{"compound": "Nb", "space_group": "Fd3̄m, #227", "lab value": "Nb (phase not stated): band gap 0 eV (a metal, no gap)", "method": "AM05", "calculated VBM–CBM gap [eV]": 0.0}
{"compound": "magnesium yttrium bismuth oxide (Mg₂YBiO₆)", "space_group": "R3, #146", "method": "LDA", "calculated VBM–CBM gap [eV]": 1.8}
{"compound": "lithium chromium oxide (LiCrO₂)", "space_group": "C2/m, #12", "method": "HSE06", "calculated VBM–CBM gap [eV]": 4.7}
{"compound": "LiMgLa2Co2Si4", "space_group": "C222", "method": "r²SCAN+rVV10", "calculated VBM–CBM gap [eV]": 0.0}
{"compound": "tantalum vanadium molybdenum silicide (TaV₂Mo₂Si₁₀)", "space_group": "I4/mmm, #139", "method": "r2SCAN", "calculated VBM–CBM gap [eV]": 0.0}
{"compound": "rubidium indium gallium iodide (RbIn₂GaI₄)", "space_group": "P2/m, #10", "method": "HSE06", "calculated VBM–CBM gap [eV]": 2.1}
{"compound": "Ge2ZrSnO6", "space_group": "P4/mmm", "method": "MS1", "calculated VBM–CBM gap [eV]": 1.5}
{"compound": "C₃₄H₂₈N₄", "space_group": "C2/m, #12", "system": "external pressure of 6 GPa", "method": "HSE06+D3(BJ)", "calculated VBM–CBM gap [eV]": 1.6}